Calculated properties

formula, symmetry, case, method, result
HfTi, Cm, "neutral Ti vacancy (site 1 of 3), 36-atom cell", GGA-PBEsol, electronic density of states near the Fermi level (within about 0.4 eV) 1.219 states/eV per atom
cubic Si7C, P-43m, "neutral Si_C center, 32-site supercell", GGA-PBE, electronic density of states near the Fermi level (within about 0.4 eV) 0.051 states/eV per atom
A15 Mo3Ga, -, "Pb_Ga center, substitution level 1/8", r²SCAN, electronic density of states near the Fermi level (within about 0.4 eV) 0.451 states/eV per atom
orthorhombic RuIr3Si8, Cmmm, -, PW91, electronic density of states near the Fermi level (within about 0.4 eV) 0.430 states/eV per atom
tetragonal Cu2NF, P-4m2, -, GGA-PBEsol, electronic density of states near the Fermi level (within about 0.4 eV) 0.354 states/eV per atom
epsilon-titanium monoxide, -, "Zr_Ti center (6-fold site), substitution level 1/18", GGA-PBE, electronic density of states near the Fermi level (within about 0.4 eV) 0.205 states/eV per atom
rhombohedral Fe2Ni3, R-3m, -, r²SCAN, electronic density of states near the Fermi level (within about 0.4 eV) 0.935 states/eV per atom; spin polarization near the Fermi level -70.12 %; largest on-site spin moment 2.838 Bohr magnetons
Zr2InC, P63/mmc, "Mg substituting for In, under -3% of biaxial strain in the (0001) plane (on the ordered crystal's own axes), 25% Mg", r²SCAN, electronic density of states near the Fermi level (within about 0.4 eV) 0.427 states/eV per atom